Calculated properties

DFT (LDA) gives tetragonal CaMn2Sn2 (space group I4/mmm, tetragonal) (remark: doubtful: it includes the strain energy of another functional's geometry) a heat of formation of 0.01 eV atom⁻¹. WC predicts that TiRhCu2 (space group P4/mmm) has a heat of formation of -0.30 eV atom⁻¹.